Computed values

crystal	space group	functional	remark	mixing energy relative to VO₂ and TiO₂ in the C2/m structure [meV/atom]
O₈Ti₃V	Cm	r2SCAN meta-GGA	doubtful: it includes the strain energy of another functional's geometry	26.16
O₈TiV₃	Cm	PET-OMat-S (machine-learned potential)	-	6.736